Calculations on the surface reaction SiCl(CH3)2_ads → Si(CH3)2_ads + Cl_ads on single-crystal Cu(111) with harmonic transition-state theory on RPBE//rev-vdW-DF2 yield a base-10 logarithm of the forward reaction rate constant in s⁻¹ at 200 °C of 9.2, a base-10 logarithm of the forward reaction rate constant in s⁻¹ at 300 °C of 10.0, a base-10 logarithm of the forward reaction rate constant in s⁻¹ at 400 °C of 10.5 and a 300 °C reverse rate constant per site at unit coverages, log10(k/s⁻¹) of 11.3.
Calculations on the gas-phase reaction CaEt2 → CaEt + Et with CCSD(T)//PBE0-D3(BJ) (remark: not checked against measurements) yield a bond-breaking enthalpy at 298 K of 183.7 kJ/mol.
Calculations on gaseous Sb(SH)2 (name: bis(sulfanyl)antimony) with r2SCAN-D4//ωB97X-D3(BJ) (remark: not checked against measurements) yield a vertical IP of 7.37 eV, an adiabatic ionization potential of 7.29 eV, an electron affinity at the fixed neutral geometry of 1.09 eV, an adiabatic EA of 1.74 eV and a VDE of the anion of 1.89 eV.
With RPBE ΔSCF on r2SCAN+rVV10 geometries, we obtain for an O atom (in O2; bonded to O, and to 2 Ru of the surface) of reacted O3 (split into O (on Ru) and O2 (on Ru)) on O(2×2)/Ru(0001) surface with hcp-site O at 1/4 ML coverage (θ = 0.99 nm⁻²) (remark: other products may be lower) an O 1s binding energy (referenced to the Fermi level, calibrated to one measured line) of 531.29 eV.